{"compound": "Sr–VO pair (threefold O site) in 4-nm-thick HfO₂ on 3-nm-thick SiO₂", "method": "VASP (PBEsol, Makov-Payne)", "binding energy [eV]": 1.79, "memory window [V]": 3.16, "log₁₀(retention time/s)": 4.26, "log₁₀(t_erase/s)": -3.08}
{"compound": "H₂O/LiCl(001) (Na site, ε = −2%)", "method": "VASP (PBE-D3)", "binding energy [eV]": 0.433}